Simulation summary

At the ωB97M-V//r2SCAN+rVV10 with a CCSD(T) cluster correction level, the reaction H2(g) + Cl* → H* + HCl(g) (exchange with a surface group; the two bonds swap partners) at a surface Si atom on Cl-terminated Si(001)-(2×1) with a subsurface C neighbour (one atom, just below the reaction site) (2.36 nm² surface cell) (remark: not checked against measurements) shows an activation energy from the adsorbed state of 2.11 eV, a transition state energy with respect to the isolated reactants of 2.07 eV and a reverse activation barrier measured from the adsorbed final state of 1.55 eV.
At the r2SCAN+rVV10 level, the etch step (*Si)SiI3 + I(g) → *Si• + SiI4(g) (I• breaking the last Si-Si back bond; once the site has reacted with 2 HI) on (2×1)-reconstructed Si(100) carrying one H on every dimer atom (1.18 nm² surface cell) (remark: this method missed its lab check on barriers; a barrierless path may exist; a lower path may exist; its electronic state is in doubt; other bonds change too; semilocal DFT tends to lower or remove radicals' barriers) shows an activation energy from the adsorbed state of 1.31 eV and a reverse reaction barrier with the products still adsorbed of 2.20 eV.
According to rev-vdW-DF2//r2SCAN+rVV10, the reaction Mo(C6H6)2 → Mo(C6H6)* + C6H6 at a full inhibitor layer of (dimethylamino)trimethylsilane (bound by SiMe3(NMe2) + H* → SiC3H9* + C2H7N; 2.7 per nm²), less one molecule per cell, on a-Al2O3 with a surface OH coverage of 7.2 per nm² (1.11 nm² supercell) (remark: not checked against measurements; from a constrained structure, not a true saddle; one patch of a glass that a learned potential made; the slab has a lower form; the true top may be higher) has an activation barrier from the adsorbed state of 1.49 eV.
At the optB88-vdW//r2SCAN+rVV10 level, the reaction F* + aniline → NHPh* + HF on amorphous SiO2 with a surface F density of 4.1 nm⁻² (1.45 nm² supercell) (remark: r2SCAN+rVV10 missed its lab check on barriers; one patch of a glass that a learned potential made; the slab has a lower form) shows an activation barrier from the adsorbed state of 1.54 eV and a TS energy relative to separated reactants of 0.66 eV.
According to r2SCAN+rVV10, the reaction MoCl5 → MoCl5* (in which the surface's Si-N bond parts) on amorphous Si3N4 with 4.3 NH2 and 4.3 NH per nm² (1.16 nm² cell) (remark: this method missed its lab check on barriers; includes a surface proton's move; its edge-sharing tetrahedra may be unusually reactive; one patch of a glass that a learned potential made; the slab has a lower form) has an activation barrier from the adsorbed state of 1.49 eV.
At the optB88-vdW//r2SCAN+rVV10 level, the reaction CH3S* → CH3* + S* at a full inhibitor layer of methanethiol (bound by MeSH → CH3S* + ½ H2; 6.1 per nm²) on clean copper (111) surface (1.48 nm² supercell) (remark: r2SCAN+rVV10 missed its lab check on layers' densities and losses) shows an energy barrier to reaction of 1.28 eV.
At the optB88-vdW//r2SCAN+rVV10 level, the reaction [C2H6N]* + RuCp2 → C5H5* + [C2H6N]Ru(C5H5) (RuCp2 = bis(cyclopentadienyl)ruthenium) at a full inhibitor layer of bis(dimethylamino)dimethylsilane (bound by SiMe2(NMe2)2 → SiC4H12N* + C2H6N*; 1.1 per nm²) on clean TiN (100) facet (1.78 nm² supercell) (remark: not checked against measurements; a structure isn't fully relaxed; from a constrained structure, not a true saddle; its electronic state is in doubt) shows an activation barrier from the adsorbed state of 3.60 eV.
According to HSE06-D3(BJ)//r2SCAN+rVV10, the reaction Ge-H* + HfCl4 → Ge-Cl* + HfHCl3 (ligand's swap with surface hydrogen) on Ge(100)-(2×1), with one H on each dimer atom (1.28 nm² cell) (remark: not checked against measurements) has an activation energy from the adsorbed state of 1.23 eV, a transition state energy with respect to the isolated reactants of 0.44 eV, a reverse activation barrier measured from the adsorbed final state of 0.16 eV and an overall reaction barrier, maximum energy rise from any state to a subsequent state, including product desorption of 2.03 eV.
According to r2SCAN+rVV10, the reaction SiH2Cl2(g) → SiH2Cl* + Cl* (dissociative adsorption) at the two atoms of one dimer (bare Si and bare Si) on H-covered silicon (001) surface with 2×1 periodicity, apart from the reaction site, containing one Ga atom in the nearest like top-layer site not bonded to the reaction site (no H on Ga, 2.36 nm² surface cell) (remark: this method missed its lab check on barriers) has an activation energy from the adsorbed state of 0.13 eV, a transition state energy with respect to the isolated reactants of -0.38 eV, an activation energy of the reverse reaction of 2.06 eV and an Ea,overall (largest energy increase from any state to a later one) of 0.13 eV.
According to RPBE//r2SCAN+rVV10, the reaction SiCl2(g) + Cl* → SiCl3* (insertion in a surface bond) at a surface Ge atom next to Ge on chlorine-covered silicon (001) 2×1 surface (2.36 nm² surface cell) (remark: not checked against measurements) has an activation energy from the adsorbed state of 0.64 eV, a transition state energy with respect to the isolated reactants of 0.79 eV, an activation energy of the reverse reaction of 1.43 eV and an Ea,overall (largest energy increase from any state to a later one) of 0.79 eV.
According to rev-vdW-DF2//r2SCAN+rVV10, the reaction Ru(dmbd)(CO)3 → Ru(CO)3* + dmbd* (Ru(dmbd)(CO)3 = tricarbonyl(2,3-dimethylbutadiene)ruthenium) on clean molybdenum (110) surface (1.12 nm² supercell) (remark: r2SCAN+rVV10 missed its lab check on barriers; from a constrained structure, not a true saddle) has an activation barrier from the adsorbed state of 0.95 eV and a TS energy relative to separated reactants of -4.12 eV.
At the ωB97M-V//r2SCAN+rVV10 level, the reaction N-H* + SiH4 → N-SiH3* + H2 on a-Si2N2O surface with 1.7 NH2 nm⁻², 3.4 OH nm⁻² and 3.4 NH nm⁻² (1.18 nm² supercell) (remark: r2SCAN+rVV10 missed its lab check on barriers; its edge-sharing tetrahedra may be unusually reactive; one patch of a glass that a learned potential made; the slab has a lower form) shows an activation barrier from the adsorbed state of 1.65 eV and a TS energy relative to separated reactants of 1.31 eV.
At the ωB97M-V//r2SCAN+rVV10 level, the reaction O-H* + O-Hf(NMe2)3* → (O)2Hf(NMe2)2* + HNMe2 (later ligand exchange; following O-H* + Hf(NMe2)4 → O-Hf(NMe2)3* + HNMe2; the grafted Hf is bonded to one O and one OH of the surface) on OH-terminated amorphous HfO2 (6.7 OH/nm²) (1.19 nm² surface cell) (remark: r2SCAN+rVV10 missed its lab check on barriers; one patch of a glass that a learned potential made) shows a ΔE‡ of 0.05 eV, a reverse activation barrier measured from the adsorbed final state of 0.90 eV and an overall reaction barrier, maximum energy rise from any state to a subsequent state, including product desorption of 0.70 eV.
According to rev-vdW-DF2//r2SCAN+rVV10, the reaction Ru(dmbd)(CO)3 → Ru(dmbd)(CO)2* + CO (Ru(dmbd)(CO)3 = tricarbonyl(2,3-dimethylbutadiene)ruthenium) on hydroxylated monoclinic ZrO2(-111) with 4.5 bridging OH nm⁻² (1.33 nm² supercell) (remark: r2SCAN+rVV10 missed its lab check on barriers) has an activation barrier from the adsorbed state of 1.44 eV and a TS energy relative to separated reactants of 0.71 eV.
According to r2SCAN+rVV10, the reaction NH2* + H* → NH3(g) (recombinative desorption) at two neighbouring top atoms (Ga-NH2 and Ga-H) on otherwise H-covered GaN(0001), strained by +3.0% in its plane (H on three top atoms in four, 1.11 nm² cell) (remark: this method missed its lab check on barriers) has a ΔE‡ of 1.29 eV, a reverse activation barrier measured from the adsorbed final state of 0.55 eV and an overall reaction barrier, maximum energy rise from any state to a subsequent state, including product desorption of 2.59 eV.